{"formula": "S1 Se5 Sn3", "sg": "#156", "xc": "optPBE-vdW", "CBM effective mass [m0]": 0.35}
{"formula": "Al5 N6 Sc1", "sg": "#157", "xc": "r²SCAN", "remark": "without LO-TO splitting", "highest-frequency Γ mode without LO–TO splitting [cm-1]": 778}
{"formula": "Al1 Ir2 Zn1", "sg": "#123", "xc": "GGA-PBEsol", "density of electronic states g(E) within roughly 0.2 eV on either side of the Fermi level [states/eV per atom]": 0.221, "G_VRH [GPa]": 119.9, "VRH Young's modulus [GPa]": 308.9, "stiffness matrix element C11 [GPa]": 381.5, "stiffness matrix element C12 [GPa]": 175.4, "stiffness matrix element C13 [GPa]": 177.6}
{"formula": "La3 N1 Sn1", "sg": "#44", "xc": "HSE", "density of electronic states g(E) within roughly 0.2 eV on either side of the Fermi level [states/eV per atom]": 0.499}
{"formula": "Mg1 Ru1 Te1", "sg": "#216", "xc": "GGA-PBEsol", "atomic volume [Å³ per atom]": 19.7}
{"formula": "Ba3 F8 Ra1", "sg": "#221", "xc": "r²SCAN", "atomic volume [Å³ per atom]": 20.3}
{"formula": "Mo2 Ni1 Pt1", "sg": "#65", "xc": "r²SCAN", "length of lattice vector a [Å]": 5.267, "unit cell dimension b [Å]": 8.065, "length of lattice vector c [Å]": 2.667, "ρ [g/cm³]": 13.07, "nearest-neighbor distance averaged over all atoms [Å]": 2.633}
{"formula": "In3SbTe2 (IST)", "sg": "#71", "xc": "GGA-PBEsol", "density of electronic states g(E) within roughly 0.2 eV on either side of the Fermi level [states/eV per atom]": 0.290}